| Formula | System | Functional | Remark | Result |
|---|---|---|---|---|
| amorphous HfO2 with 6.7 OH per nm² | reaction O-H* + HfCl4 → O-HfCl3* + HCl at a full inhibitor layer of benzoic acid (bound by PhCOOH + OH* → C7H5O2* + H2O; 5.0 per nm²), less one molecule per cell,, 1.19 nm² cell, gas at 10 Pa | transition-state theory on ωB97M-V//r2SCAN+rVV10 | not checked against measurements; a higher saddle may lie on the way; a surface atom is drawn up, over an unknown barrier; an unconfirmed saddle; one patch of a glass that a learned potential made; the inhibitors move aside, over an unknown barrier; with estimated vibrations | common logarithm of the net per-site reaction rate in s⁻¹ at 150 °C, competition from other reactions ignored -0.3; common logarithm of the net per-site reaction rate in s⁻¹ at 250 °C, competition from other reactions ignored -0.3; common logarithm of the net per-site reaction rate in s⁻¹ at 350 °C, competition from other reactions ignored -0.3 |
| pristine TiN(100) | reaction GaCl3 → GaCl2* + Cl* at a full inhibitor layer of butanethiol (bound by BuSH → C4H9S* + ½ H2; 5.6 per nm²), less one molecule per cell,, 1.78 nm² surface unit cell, gas-phase pressure of 10 Pa | transition-state theory on optB88-vdW//r2SCAN+rVV10 | not checked against measurements; from a constrained structure, not a true saddle; other bonds change too; the reference layer relaxed to a lower form; the top may be a constrained point on the way into the layer; with estimated vibrations | log10 k_fwd (k_fwd in s⁻¹, adsorbed reactant) at 250 °C 6.6 |
| methylated amorphous SiO2 (a model of SiOCH), with 2.8 Si-CH3 and 1.4 OH per nm², carrying the product of O-H* + Ru(acac)2(CO)2 → O-Ru(acac)(CO)2* + Hacac | reaction Ru(acac)(CO)2* + H2 → RuH(CO)2* + Hacac, surface cell area 1.45 nm² | HSE06-D3(BJ)//r2SCAN+rVV10 | not checked against measurements; one patch of a glass that a learned potential made; the slab may have a lower form | activation barrier from the adsorbed state 0.83 eV; E_TS relative to the separated reactants 0.44 eV; reaction energy before product desorption, relative to the separated reactants -0.85 eV; reaction energy including product desorption, relative to the separated reactants 0.63 eV; ΔE, separated reactants → separated products, annealed surface 0.47 eV; reaction energy for desorption of the gaseous product 1.48 eV |
| 0.25 ML O(hcp)/Ru(0001) in the (2×2) phase | reaction HfCp(NMe2)3 → Hf(C5H5)(NMe2)2* + NMe2* (HfCp(NMe2)3 = (cyclopentadienyl)tris(dimethylamido)hafnium), surface cell area 1.01 nm² | r2SCAN+rVV10 | this method missed its lab check on barriers; crowded by its periodic images | E_TS relative to the separated reactants -2.31 eV |
| bare W(110) | dimethylbis(methylcyclopentadienyl)hafnium adsorbed on a full inhibitor layer of aniline (bound by aniline → C6H6N* + ½ H2; 2.7 per nm²), less one molecule per cell,, 1.48 nm² cell | transition-state theory on optB88-vdW//r2SCAN+rVV10 | not checked against measurements; with estimated vibrations | Arrhenius activation energy E_a,des for desorption of the intact molecule, T = 250 °C 1.16 eV; log10 of the molecular desorption rate constant in s⁻¹ at 150 °C 4.5; log10 of the molecular desorption rate constant in s⁻¹ at 250 °C 7.2; log10 of the molecular desorption rate constant in s⁻¹ at 350 °C 9.0 |
| bare Cu(110) | reaction [C6H5N]H* + Hf(NMe2)4 → [C6H5N]Hf(NMe2)3* + HNMe2 (Hf(NMe2)4 = tetrakis(dimethylamido)hafnium) at a full inhibitor layer of aniline (bound by aniline → C6H6N* + ½ H2; 3.7 per nm²), 1.08 nm² cell | optB88-vdW//r2SCAN+rVV10 | not checked against measurements; a lower path may exist; an unconfirmed saddle | E_TS relative to the separated reactants 0.91 eV; activation barrier from the adsorbed state 1.92 eV |